DFT results

Ge(001)–GeO$_{2}$ interface model 2, Ge atom (bonded to 4 Ge at 2.45 to 2.46 Å; 8.6 Å into the Ge from the interface) in a stack
functional: PBEsol ΔSCF on HSE06 geometries
remark: atoms' shifts narrowly missed their lab check; one small model of the interface
germanium 2p binding energy minus its average over the interior of the Ge layer: 0.00 eV
initial-state (IS) term of the Ge 2p core-level shift (CLS) with the mean line inside the Ge taken as zero: 0.00 eV
final-state part of the Ge 2p CLS (vs. Ge interior mean): 0.00 eV

pseudomorphic Al0.25Ga0.75N on GaN(0001), N atom (bonded to 4 Ga at 1.95 Å; 1.0 Å into the Al0.25Ga0.75N from the interface at the Ga face (0001) of GaN) in a stack
functional: r2SCAN ΔSCF on HSE06 geometries
remark: atoms' shifts narrowly missed their lab check; one small model of the interface; the alloy is an ordered stand-in; includes this model's interface dipole
N 1s binding energy shift relative to the average inside the GaN layer: 0.02 eV

polar orthorhombic HfO$_{2}$ (space group Pca2$_{1}$, orthorhombic), N on the O site (N$_{O}$), +2 charge state, spin-1/2, at the O site with 3 Hf neighbors at an average distance of 2.10 Å, near-C1 symmetry
functional: r2SCAN on HSE06 geometries
remark: the electron may be partly the host's own
total spin-up minus spin-down population of the Hf atoms: 0.01 electrons
total spin-up minus spin-down population of the N atoms: 0.74 electrons
total spin-up minus spin-down population of the O atoms: 0.25 electrons

CoSi$_{2}$(111) without adsorbates, its outer trilayer consisting of one Co plane between two Si planes, C atom (bonded to 3 H and C; one of 4 alike) of intact adsorbed Hf(NEtMe)4, adsorbate coverage of 0.91 per nm²
functional: PBEsol ΔSCF on r2SCAN+rVV10 geometries
remark: not checked against measurements; the hole is probably overscreened in this small cell
core-level C 1s binding-energy shift (relative to C bonded to 3 H and C in gaseous Hf(NEtMe)4, after adding the adsorbate-free surface's work function): 0.50 eV

a 7-layer stack of MoSe2 in AbA BcB CaC AbA BcB CaC AbA stacking, sites lettered from the bottom, anions in capitals
functional: HSE06 on r2SCAN+rVV10 geometries
remark: not checked against measurements
layer 4 character of the conduction-band minimum (bottom layer = 1): 11 %
layer 5 character of the conduction-band minimum (bottom layer = 1): 3 %
layer 6 character of the conduction-band minimum (bottom layer = 1): 1 %
layer 7 character of the conduction-band minimum (bottom layer = 1): 0.00 %

the gas-phase dissociative electron attachment e⁻ + VOBr3 → VOBr2⁻ + Br
functional: CCSD(T)//ωB97X-D3(BJ)
remark: not checked against measurements; some of this molecule's thresholds have a large triples correction
reaction threshold energy from thermochemistry at 0 K: 0.02 eV

ordinary-density a-SiO$_{2}$ constructed with a bond-switching algorithm, one CO2 molecule, guest stationary in the most stable position of one cell, its centre 2.98 Å from the nearest atom of the empty glass, nearest guest–host pair O–O at 2.85 Å
functional: r2SCAN+rVV10
remark: the glass is a bond-switching model
highest harmonic frequency of the guest (host atoms fixed): 2410 cm^-1
ω$_{harm}$ of the guest (2nd highest mode, fixed host): 1350 cm^-1
ω$_{harm}$ of the guest (3rd highest mode, fixed host): 640 cm^-1
4th largest harmonic wavenumber of the guest species with the host immobilized: 630 cm^-1
5th largest harmonic wavenumber of the guest species with the host immobilized: 110 cm^-1
6th largest harmonic wavenumber of the guest species with the host immobilized: 80 cm^-1

the Sc adatom on Al-terminated CsCl-type ScAl(100), ideal cut, lowest-energy termination
functional: r²SCAN
remark: not checked against measurements; its lowest form is Sc on Al's site plus Al adatom; uses lower magnetic states in which it wasn't relaxed
Vineyard attempt frequency ν*: 8.2 THz
magnitude of the transition-state imaginary frequency ν‡: 2.9 THz

the aqueous cleavage of the Si-Si bond of SiH(GeH3)(SiH3)-SiH3 (a cluster model of SiGe) by OH⁻, 3 further explicit waters, etchant at 1 mol/L, associative path
functional: r2SCAN-D4/SMD//B3LYP-D4
remark: this method missed its lab check; the change with temperature is unreliable
log10 of the pseudo-first-order Eyring rate constant per bond in s⁻¹ at 80 °C and 1 mol/L etchant: 1.6

otherwise H-covered Si(001)-2×1, with its top three layers of Ge, reaction Cl* + H* → HCl(g) (recombinative desorption) at the two atoms of one dimer (Ge-Cl and Ge-H), lateral cell area of 2.36 nm²
functional: r2SCAN+rVV10
remark: not checked against measurements
reaction energy ΔE$_{r}$ to the isolated products: 2.10 eV
ΔE(ads. products), pre-desorption reaction energy: 1.79 eV
product desorption energy: 0.32 eV

amorphous HfO$_{2}$/amorphous InGaZn$_{4}$O$_{7}$ heterostructure, model's 21 O atoms bonded to four Hf in the amorphous HfO2 in a stack
functional: PBEsol on HSE06 geometries
remark: atoms' shifts narrowly missed their lab check; one small model of the interface; includes this model's interface dipole
mean initial-state O 1s BE shift vs. the mean line inside the a-InGaZn$_{4}$O$_{7}$: -0.68 eV
lowest initial-state contribution to the oxygen 1s chemical shift from the mean peak position inside the amorphous InGaZn$_{4}$O$_{7}$: -1.26 eV
highest initial-state contribution to the oxygen 1s binding-energy shift relative to the mean line inside the a-InGaZn$_{4}$O$_{7}$: -0.31 eV

bare NiAl(110) surface, surface Al atom (bonded to 6 Ni and 4 Al, and to N of the adsorbate; 0.1 Å above the adsorbate-free surface's top heavy atom) beside intact adsorbed NH2, adsorbate coverage of 1.08 per nm²
functional: PBEsol ΔSCF on r2SCAN+rVV10 geometries
remark: its lab check passed, but had no case like this
ΔBE(Al 2p3/2) vs. the substrate peak: 0.24 eV

capacitor at V = 0 (film: wurtzite Al$_{0.67}$Sc$_{0.33}$N (0001), both electrodes: TiN (111) with Ti termination), 8 cation planes thick, ordered alloy with zigzag chains of the rarer cation, at -1% biaxial strain, rock-salt TiN strained to fit the film, abrupt single-domain model
functional: r2SCAN+rVV10
remark: not checked against measurements; the electrode is strained by up to 6.5%
zero-field out-of-plane polarisation of the structure at the film centre, referenced to the layered hexagonal structure: 118.5 μC cm⁻²
mid-film electric displacement: 121.6 μC cm⁻²
out-of-plane lattice strain in the center of the film relative to bulk under the same in-plane strain: 0.7 %

bare Cu(111), one impact of a neutral 25 eV Ar atom, incident along the normal, aimed at a point 0.1 Å from the highest Cu atom, on a line that passes 0.10 Å from Cu at the top and 1.36 Å from Cu 2.1 Å below the top, slab at 0 K, depths below the host's highest atom, negative above it
functional: r2SCAN molecular dynamics
remark: one trajectory, not a mean
projectile kinetic energy at 46.7 fs: 2.77 eV
projectile kinetic energy at 62.3 fs: 3.18 eV
projectile kinetic energy at 78.6 fs: 3.28 eV
projectile kinetic energy at 94.9 fs: 3.30 eV

the gas-phase reaction SeMe(OMe) → SeMe + OMe
functional: CCSD(T)//PBE0-D3(BJ)
remark: not checked against measurements
enthalpy of bond dissociation at 298 K: 223.1 kJ/mol

aqueous cleavage of the Si-H bond of Si(OSiH3)3-H (a cluster model of silicon's native oxide) by HF with HCl, alternative to the most favorable pathway found, direct with no intermediate adduct, 3 additional explicit H₂O, 1 M preformed etchant complex
functional: PBE0-D3(BJ)/SMD//B3LYP-D4
remark: this method missed its lab check
ΔG‡(25 °C, largest rise from reactants or any earlier minimum): 105.8 kJ/mol

gaseous Ru(O2CH)⁻, quintet, anion of: (formato)ruthenium
functional: B2GP-PLYP-D3(BJ)//ωB97X-D3(BJ)
remark: the triplet is spin-contaminated, so the true gap may differ much
triplet–quintet electronic energy gap, E(triplet) − E(quintet): 0.38 eV

P21/c-phase HfO$_{2}$ with 6.25% Ce on cation sites, the dopants filling adjacent cation planes in turn, with the plane normal along the polar phase's b axis, Hf$_{30}$Ce$_{2}$O$_{64}$ supercell, cell shape and volume relaxed to zero stress
functional: r2SCAN+rVV10
shortest edge length of the pseudo-cubic unit cell: 5.119 Å
intermediate pseudocubic lattice constant: 5.208 Å
maximum pseudocubic lattice parameter: 5.273 Å

amorphous mixed oxide of indium, gallium and zinc in the atomic proportions 2:3:1, Ga atom (neighbours O at 1.85, 1.86, 1.86 and 1.86 Å; nearest metal Zn at 2.99 Å; 2.24 Å from the defect) at an O vacancy (charge +2; the missing O was bonded to 1 In, 2 Ga and 1 Zn; nearest metals Ga at 1.9 Å, Ga at 2.2 Å, Zn at 2.3 Å, In at 2.7 Å and Ga at 3.0 Å)
functional: r2SCAN ΔSCF
remark: not checked against measurements; a learned potential made the glass; without the cell's charged background, about 0.2 eV higher per unit of positive charge
Ga 2p BE shift vs. mean Ga BE of the defect-free film: 0.65 eV

amorphous indium-gallium oxide (1:2 In:Ga), In atom (bonded to 5 O; 2.01 Å from the defect) at an O vacancy (charge +2; the missing O was bonded to 4 In; nearest metals In at 2.0 Å, In at 2.2 Å, In at 2.5 Å, Ga at 3.2 Å and In at 3.5 Å)
functional: LAK on r2SCAN geometries
remark: such values missed their lab check, which had only other elements; a learned potential made the glass; includes a lasting rearrangement of the glass
¹¹⁵In nuclear quadrupole coupling constant (C_Q): -171 MHz

4H-SiC, defect pair of O on the C site and the Si vacancy (O$_{C}$–V$_{Si}$), 4H polytype, charge +1, spin 3/2, on the hexagonal site of C and the quasi-cubic site of Si, about Cs symmetry, nucleus: Si with 4 C at 1.84 to 1.89 Å, 1.84 Å from the atom with the most spin, mean of 3 alike
functional: DD-PBE0 on HSE06 geometries
remark: a state with opposed spins is lower; not HSE06's ground state; the isotropic part lacks core polarization
isotropic HFCC of ²⁹Si: 10.4 MHz
silicon-29 dipolar hyperfine coupling constant (A∥ − A$_{iso}$)/2: 0.08 MHz

amorphous mixed oxide of indium, gallium and zinc in the atomic proportions 1:1:2, In atom (bonded to 5 O; 3.77 Å from the defect) at an O vacancy holding one H (charge -1; as H on metal; the missing O was bonded to 3 In and 1 Zn; nearest metals Zn at 1.9 Å, In at 2.2 Å, In at 2.6 Å, In at 3.1 Å and Zn at 3.7 Å)
functional: HSE06 on r2SCAN geometries
remark: such values missed their lab check, which had only other elements; a learned potential made the glass; metals trap two of the electrons, and in HSE06 such forms are almost never as stable as charge +1; includes a lasting rearrangement of the glass
¹¹⁵In nuclear quadrupole coupling constant (C_Q): 272 MHz

solid Cu(C5H2F7N2)2 (C5H2F7N2 has SMILES N=C(C(F)=C([NH-])C(F)(F)F)C(F)(F)F), molecular crystal, space group P21/c, Z = 2 in the primitive cell
functional: rev-vdW-DF2
mean Cu-N bond length: 1.959 Å
minimum intermolecular F–H distance: 2.35 Å
minimum intermolecular F–F distance: 2.78 Å
minimum intermolecular F–C distance: 3.12 Å
minimum intermolecular Cu–F distance: 3.31 Å

lone Cu adatom on the Au-alloyed Ru(0001) surface, with Au in 25% of top-layer sites
functional: r2SCAN+rVV10
remark: this method missed its lab check on metal adatoms; the slab's magnetism may be an artefact; the added element's arrangement is assumed
E$_{ads}$ (vs. isolated atom, negative = bound): -3.524 eV